{"compound": "Ca1 Mg6 O8 Zn1", "space_group": "#123", "method": "DFT-HSE06", "theoretical energy gap including spin-orbit interaction [eV]": 4.53}